crystal, space group, case, method, remark, result
hexagonal La2O3, P-3m1, "N on O's site next to Zr on La's site, in its lowest form at each charge", r²SCAN, the supercell may bias an open shell's anisotropy; not checked against measurements, "slope of the formation energy with tensile biaxial strain in the (001) plane (charge +3, Fermi level at the valence band top) 61 meV/%; slope of the formation energy with tensile strain under uniaxial stress along [100] (charge +3, Fermi level at the valence band top, minimum over orientations) -15 meV/%; slope of the formation energy with tensile strain under uniaxial stress along [100] (charge +3, Fermi level at the valence band top, maximum over orientations) 36 meV/%"
chlorine substituting for oxygen in amorphous gallium zinc oxide with Ga:Zn = 1:1, -, "3-fold O site, pre-defect distances 1.84/1.89 Å to Ga and 1.91 Å to Zn", HSE, a learned potential made the glass; not checked against measurements; one site in one model; one of its charges may have a lower form; includes a lasting rearrangement of the glass, transition level below conduction band (+1/-1) 0.06 eV
beta-silicon nitride, -, "Ir interstitial defect (Irᵢ), charge +2, spin 1/2, about Ci symmetry, nucleus: Si with 4 N at 1.70 to 1.78 Å, 2.84 Å from the atom with the most spin, mean of 2 alike", DD-PBE0 on HSE06 geometries, -, net spin on the atom (in its Voronoi cell) -0.001 electrons
W₂N (ditungsten nitride), I4₁/amd, "free-standing (101) slab, 0.38 nm thick,, 6 atomic layers thick, W termination on both surfaces, each cut 0.94 Å above the underlying N/W plane, T = 300 K, I ∥ [010]", PBEsol on rescaled r2SCAN geometries, not checked against measurements, ballistic conductance per width (Fermi level shifted by -0.2 eV) 3.22 G₀/nm; ballistic conductance per width (Fermi level shifted by -0.1 eV) 3.03 G₀/nm; ballistic conductance per width (Fermi level shifted by +0.1 eV) 3.57 G₀/nm; ballistic conductance per width (Fermi level shifted by +0.2 eV) 3.51 G₀/nm
bare Pnma-NiSi(010) (shortest cell edge along b), -, "In atom (bonded to Cl, and to Si of the surface) of intact adsorbed InCl3, θ = 0.89 nm⁻²", r2SCAN ΔSCF on r2SCAN+rVV10 geometries, "not checked against measurements; the thin slab distorts; the surface is metastable, as it has a lower form; partly dissociated, with a bond stretched by over 18%; at best metastable, as a reacted form is lower", "core-level In 3d5/2 binding-energy shift (relative to In bonded to 3 Cl in gaseous InCl3, after adding the adsorbate-free surface's work function) -4.15 eV; initial-state part of the In 3d5/2 shift (relative to In bonded to 3 Cl in gaseous InCl3, after adding the adsorbate-free surface's work function) -0.95 eV; final-state (screening) part of the In 3d5/2 shift (relative to In bonded to 3 Cl in gaseous InCl3, after adding the adsorbate-free surface's work function) -3.20 eV"
a shorted capacitor of tetragonal (P42/nmc) ZrO2 (100) between N-ended TiN(111) electrodes, -, "8 cation planes thick, clamped to the polar phase's lattice, pseudocubic indices, fourfold axis in the plane along the polar phase's long axis, rock-salt TiN strained to fit the film, abrupt single-domain model", PBEsol with a finer k-mesh on r2SCAN+rVV10 geometries, not checked against measurements; an electrode reconstructed; an electrode reconstructed in the reference capacitor, energy relative to the same capacitor with a polar film 86 meV per formula unit
"gallium zinc oxide (amorphous, 1 Ga per 5 Zn)", -, "O atom (bonded to 1 Ga and 2 Zn; 2.98 Å from the defect) at an O vacancy with one H 2.8 Å away (charge -1; as H on metal; the missing O was bonded to 1 Ga and 2 Zn; the metals nearest to the vacant site are Zn at 1.5 Å, Ga at 1.6 Å, Zn at 1.9 Å, Zn at 3.2 Å and Zn at 3.5 Å)", HSE06 on r2SCAN geometries, "such values missed their lab check; a learned potential made the glass; metals trap two of the electrons, and in HSE06 such forms are almost never as stable as charge +1", quadrupole coupling C_Q of ¹⁷O 4.90 MHz
"indium gallium oxide (amorphous, 2 In per 1 Ga)", -, "In atom (bonded to 6 O at 2.06 to 2.30 Å) (the higher in coupling of 2 such), no defects, quench #7", r2SCAN with semicore states, "such values missed their lab check, which had only other elements; a learned potential made the glass", quadrupole coupling C_Q of ¹¹⁵In -194 MHz
HfSiO₄ (hafnium silicate), I4₁/amd, "substitutional Al on the Si site adjacent to substitutional P on the Si site (Al_Si–P_Si), charge +1, spin 1/2, about Cs symmetry, nucleus: Hf with 8 O at 2.10 to 2.33 Å, 2.33 Å from the atom with the most spin", DD-PBE0 on HSE06 geometries, the isotropic part lacks core polarization, isotropic ¹⁷⁷Hf hyperfine coupling a -10.8 MHz; axial ¹⁷⁷Hf hyperfine coupling b (A∥ = a + 2b) -0.54 MHz
cubic Y2O3, Ia-3, "Si on Y's site, on the Y site with 6 O neighbours at a mean 2.28 Å, net spin 0 μB at charge +1 and 1 μB at charge 0", DD-r2SCAN + one-dimensional multiphonon theory with HSE06 coupling, "one charge is never the lowest (negative U); the carrier changes its orbital on the way; from an extrapolated curve; near or past the s-wave limit, so it only shows fast capture; depends on where the coupling is taken; such values missed their lab check badly, and real capture can be far faster", direct multiphonon capture cross-section at 300 K (electron capture at charge +1) 1.2e-12 cm²
oxygen vacancy (V_O) in amorphous indium aluminum oxide with In:Al = 2:1, -, -, HSE, "a learned potential made the glass; not checked against measurements; the RPA puts such levels lower in energy; leaves out sites that trap nothing; some of its traps are shallow in r2SCAN, and may ionise in a larger cell", "standard deviation over sites of the transition level (+2/0) 0.43 eV; standard deviation over sites of the transition level (+2/0, after any downhill hop at each charge) 0.22 eV; standard deviation over sites of the transition level (+2/0, with both charges kept at one site) 0.27 eV"
ligand exchange [Pt(OH)₄(H₂O)₂] + NO₃⁻ + H⁺ → [Pt(NO₃)(OH)₃(H₂O)₂] + H₂O in water, -, "ligand, in any protonation state: nitrate", ωB97M-V/SMD//B3LYP-D4 with 12 explicit outer waters plus a DLPNO-CCSD(T) correction found without them, "not checked against measurements, and ωB97M-V/SMD's mean absolute error on binding constants is 2.5 log units", log10 of the equilibrium constant at 25 °C 4.4
diffusion of subsurface N toward the Si-terminated NbSi₂(10-12) surface, -, "subsurface (up to 2.15 Å deep) → surface, most stable site of each, for the weakest-bound N at 4.9 atoms/nm² (5/cell), others still adsorbed", r2SCAN+rVV10 + harmonic transition-state theory on rescaled rev-vdW-DF2 geometries and vibrations, not checked against measurements, log10 of the rate constant in s⁻¹ (200 °C) 5.7; log10 of the rate constant in s⁻¹ (300 °C) 7.0; log10 of the rate constant in s⁻¹ (400 °C) 7.9
diamond cubic silicon, -, "substitutional Au adjacent to a Fe interstitial defect (Au_Si–Feᵢ), charge +1, spin 1, about Cs symmetry, nucleus: Fe with 9 Si at 2.42 to 2.86 Å and 1 Au at 2.59 Å, part of the defect and with the most spin", HSE, may be spin-contaminated, net spin on the atom (in its Voronoi cell) 2.884 electrons; net s spin on the atom (in its PAW sphere) 0.025 electrons; net p spin on the atom (in its PAW sphere) 0.015 electrons; net d spin on the atom (in its PAW sphere) 2.818 electrons
"GaN(0001) with three OH and one H₂O per four outermost Ga atoms, one on each", -, "surface O atom (bonded to H and Ga, and to In of the adsorbate; donating an H bond to O; level with the adsorbate-free surface's top heavy atom; one of 2 alike) beside the adsorbed product of the step O-H* + InMe3 → O-InMe2* + CH4, θ = 0.95 nm⁻²", HSE06 ΔSCF on r2SCAN+rVV10 geometries, "its lab check passed, but had no case like this; the slab has an unscreened polarization field; the surface is metastable, as it has a lower form; the slab's own field lowers the top's lines by roughly 0.2 eV against the substrate's; the product may have lower forms", "core-level O 1s binding energy (from the vacuum level of the adsorbate-free surface, calibrated to one measured line) 536.54 eV"
Ta (tantalum), Im-3m, "Zr randomly substituted for Ta, 3.0 defects per 100 lattice sites", r2SCAN on PBEsol geometries, -, density of states at the Fermi level 1.2 states/(eV atom)
BN, F-43m, "Br on N's site, with the pure elements as reservoirs", rev-vdW-DF2 with HSE06 band edges, not converged with the cell's size; an unsure finite-size correction; not checked against measurements, formation energy with Fermi level in mid gap 12.47 eV; most stable charge with Fermi level in mid gap 2 e
SiH3SiH2SiH2 adsorbed on Si-terminated NiSi2(111) precovered with 15.6 Ni per nm², -, 1.15 nm² cell, r2SCAN+rVV10//rev-vdW-DF2, the same calculation in rev-vdW-DF2 missed its lab check on clean surfaces; an adsorbate has partly split; an adsorbed state may be short-lived, formation energy (against SiH4(g) and H2(g)) -4.33 eV
gas-phase protolysis MgCp2 + HCOOH → Mg(HCOO)Cp + CpH, -, -, r2SCAN-D4//ωB97X-D3(BJ), the same calculation in ωB97M-V missed its lab check on activation energies, "activation enthalpy at 298 K (from separated reactants, singlet path) -41.2 kJ/mol"
gaseous Al(EtCp)Me2, -, name: (ethylcyclopentadienyl)dimethylaluminium, G0W0@ωB97X-D3(BJ)//ωB97X-D3(BJ), not checked against measurements, "binding energy of occupied level 20 (counted from the highest, with levels of like energy grouped) 24.8 eV; binding energy of occupied level 21 (counted from the highest, with levels of like energy grouped) 27.4 eV"
W (tungsten), Pm-3n, "substitutional Zn (Zn_W), lowest-energy inequivalent site", optB86b-vdW on r2SCAN geometries, not checked against measurements, solution energy (against bulk Zn) 1.02 eV
In₂O₃ (amorphous), -, "In atom (bonded to 6 O; 3.88 Å from the defect) at interstitial H (charge -1; as a hydroxyl; nearest metals In at 2.6 Å, In at 2.7 Å, In at 2.8 Å, In at 2.8 Å and In at 2.9 Å)", LAK on r2SCAN geometries, "such values missed their lab check, which had only other elements; a learned potential made the glass; metals trap two of the electrons, and in HSE06 such forms are almost never as stable as charge +1; includes a lasting rearrangement of the glass", quadrupole coupling C_Q of ¹¹⁵In 100 MHz
"zb-Al₀.₆₇Sc₀.₃₃N:Ca,Ti with Ca on 4.17% and Ti on 4.17% of cation sites", -, "fully relaxed, single Al₂₈Sc₁₆Ti₂Ca₂N₄₈ SQS", r²SCAN, not checked against measurements, energy relative to the wurtzite phase 118.8 meV per formula unit
"AlN(10-10), with one OH on each top Al and one H on each top N", -, "band of the bend of OH bonded to Al (mixed with the Al-O stretch of OH bonded to Al; 3 modes per cell) at the reacting site before the step O-H* + SiMe3(NMe2) → O-SiMe3* + HNMe2, 0.9 nm² cell", GGA-PBEsol, "not checked against measurements; rough, from few k-points", "infrared intensity (per cell, summed over both in-plane directions) 330 km/mol"
gaseous Ir(C5Me5)(CO)2, -, name: dicarbonyl(pentamethylcyclopentadienyl)iridium, binary-encounter-Bethe (BEB) theory on G0W0 levels//ωB97X-D3(BJ), not checked against measurements, total electron-impact ionization cross section at 8 eV 0.298 Å²; total electron-impact ionization cross section at 10 eV 1.45 Å²; total electron-impact ionization cross section at 12 eV 3.17 Å²; total electron-impact ionization cross section at 15 eV 6.59 Å²; total electron-impact ionization cross section at 20 eV 15.0 Å²; total electron-impact ionization cross section at 30 eV 27.2 Å²
interstitial O near the SiO₂/Si(001) interface with 1.5% in-plane biaxial tension, -, "8.3 Å into the Si from interface 1, bonded to 2 Si at charge 0", HISS, one site in one model; shallow levels aren't counted, stable charge across the gap of Si 0.00 e
"monolayer of MoS2, then modified (S replaced by F: 1.4 per nm²)", -, "recoil ejection of F from the surface, kick along the outward normal to the F atom, which has 3 F-Mo bonds to the surface and lies 0.27 Å below the highest atom, 1.40 nm² cell at 0 K", r2SCAN+rVV10 on r2SCAN geometries, not checked against measurements, frozen-atom removal energy (to take neutral F far away with every atom frozen) 4.64 eV
amorphous In-Ga-Zn-O (In:Ga:Zn = 1:3:2), -, "O atom (bonded to 1 In, 1 Ga and 1 Zn; 2.86 Å from the defect) at an O vacancy (charge 0; the missing O was bonded to 2 Ga and 1 Zn; nearest metals Ga at 1.5 Å, Ga at 1.6 Å, Zn at 1.9 Å, Ga at 3.5 Å and Zn at 3.5 Å)", r²SCAN, not checked against measurements; a learned potential made the glass; with the core hole its sign may differ, initial-state O 1s binding-energy shift (relative to its element's mean in the defect-free film) -0.04 eV; initial-state O 1s binding-energy shift (relative to the same atom without the defect) -0.14 eV
diamond-cubic germanium, -, "Zn interstitial defect (Znᵢ), at the measured lattice, charge +1, spin 1/2, about Td symmetry, nucleus: Ge with 4 Ge at 2.45 Å, 7.36 Å from the atom with the most spin, mean of 4 alike", HSE, probably depends on the cell's size; the isotropic part lacks core polarization, isotropic ⁷³Ge hyperfine coupling a -1.54 MHz; axial ⁷³Ge hyperfine coupling b (A∥ = a + 2b) -0.03 MHz
4H-silicon carbide, -, "substitutional Ga on the Si site adjacent to a F interstitial defect (Ga_Si–Fᵢ), 4H polytype, charge -1, spin 1/2, on the hexagonal site of Si, about C1 symmetry, nucleus: Ga with 3 C at 1.93 to 2.00 Å and 1 F at 1.95 Å, part of the defect, 2.51 Å from the atom with the most spin", PBEsol on HSE06 geometries, this charge is never the stable one; the isotropic part lacks core polarization, isotropic ⁶⁹Ga hyperfine coupling a -31.2 MHz; axial ⁶⁹Ga hyperfine coupling b (A∥ = a + 2b) 16.0 MHz
amorphous phase of SrTiO₃, -, "reaction Sr-O + HCl → Sr-Cl + H-O of one molecule with one Sr-O bond, one reaction site selected for a low transition state, bond length 2.66 Å, 7 O on the attacked Sr, 1 Ti and 3 Sr on the leaving O, angles to that bond at O of 81°, 107° and 136°", PBE0-D3(BJ) on r2SCAN+rVV10 geometries, a learned potential made the glass, calculated gap of the cell at Γ (before the molecule comes) 5.25 eV
bare Pd(111), -, "surface Pd atom (bonded to 9 Pd, and to F of the adsorbate; level with the adsorbate-free surface's top heavy atom; one of 3 alike) beside reacted NF3 (split into F2N (on Pd) and F (on Pd)), coverage 0.95 per nm²", RPBE ΔSCF on r2SCAN+rVV10 geometries, "its lab check passed, but had no case like this; other products may be lower", "core-level Pd 3d5/2 binding energy (from the Fermi level, calibrated to one measured line) 334.83 eV; core-level Pd 3d5/2 binding-energy shift (relative to the substrate's own line) -0.26 eV"